K₂(OH)Br (P2₁/m), hole carriers
functional: HSE06+SOC
Seebeck coefficient at 900 K (doping 1e+18 per cm³): 832 μV/K
Seebeck coefficient at 900 K (doping 1e+19 per cm³): 634 μV/K
Seebeck coefficient at 900 K (doping 1e+20 per cm³): 436 μV/K
Seebeck coefficient at 900 K (doping 1e+21 per cm³): 242 μV/K

CaLu₂O₄ (Cmcm), hole carriers
functional: r2SCAN+SOC
highest power factor over relaxation time (300 K): 9.3 ×10¹⁰ W/(m K² s)
highest power factor over relaxation time (600 K): 21 ×10¹⁰ W/(m K² s)
highest power factor over relaxation time (900 K): 29 ×10¹⁰ W/(m K² s)

SmAlGe (I4₁md), conduction electrons
functional: HSE06
Seebeck coefficient at 900 K (doping 1e+18 per cm³): 8 μV/K
Seebeck coefficient at 900 K (doping 1e+19 per cm³): 6 μV/K
Seebeck coefficient at 900 K (doping 1e+20 per cm³): -22 μV/K
Seebeck coefficient at 900 K (doping 1e+21 per cm³): -105 μV/K

LaCrO₃ (Pnma)
functional: r2SCAN+U
remark: without LO-TO splitting
top optical phonon: 732 cm⁻¹

HfTiO₄ (P2/c), at 600 K
functional: r2SCAN
frequency below which heat is carried (50%): 84 cm-1
frequency below which heat is carried (90%): 491 cm-1

La₃BiO₇ (Cmcm), conduction electrons
functional: HSE06+SOC
Seebeck coefficient at 900 K (doping 1e+18 per cm³): -592 μV/K
Seebeck coefficient at 900 K (doping 1e+19 per cm³): -395 μV/K
Seebeck coefficient at 900 K (doping 1e+20 per cm³): -206 μV/K
Seebeck coefficient at 900 K (doping 1e+21 per cm³): -64 μV/K

As₂SeS₂ (P2₁/c)
functional: r2SCAN+rVV10
energy above hull: 20 meV/atom
cohesive energy: 3.15 eV/atom
density: 4.04 g/cm³

Fe₅B₃ (I4/mcm)
functional: r2SCAN
zero point swelling: 0.73 % of volume
volume at 300 K: 9.06 Å³/atom
density at 300 K: 7.14 g/cm³
static bulk modulus: 223 GPa
bulk modulus at 0 K: 217 GPa
bulk modulus at 300 K: 214 GPa

Ga₂TiO₅ (C2/c), conduction electrons
functional: HSE06+SOC
Seebeck coefficient at 600 K (doping 1e+18 per cm³): -688 μV/K
Seebeck coefficient at 600 K (doping 1e+19 per cm³): -490 μV/K
Seebeck coefficient at 600 K (doping 1e+20 per cm³): -292 μV/K
Seebeck coefficient at 600 K (doping 1e+21 per cm³): -102 μV/K

PdP₂S₆ (C2)
functional: r2SCAN and r2SCAN+rVV10
remark: signs depend on the cell's orientation
ions' part of the Pockels coefficient (r61): -0.11 pm/V
ions' part of the Pockels coefficient (r12): 0.08 pm/V
ions' part of the Pockels coefficient (r22): -0.03 pm/V
ions' part of the Pockels coefficient (r32): 0.14 pm/V
ions' part of the Pockels coefficient (r43): -0.02 pm/V
ions' part of the Pockels coefficient (r52): -0.01 pm/V

Ag₂FeInO₄ (P3̄m1)
functional: r2SCAN+U
mean on site force constant (Ag): 128 N/m
mean on site force constant (Fe): 180 N/m
mean on site force constant (In): 312 N/m
mean on site force constant (O): 188 N/m

Pb₃O₄ (P4₂/mbc), hole carriers
functional: HSE06+SOC
highest power factor over relaxation time (300 K): 14 ×10¹⁰ W/(m K² s)
highest power factor over relaxation time (600 K): 26 ×10¹⁰ W/(m K² s)
highest power factor over relaxation time (900 K): 31 ×10¹⁰ W/(m K² s)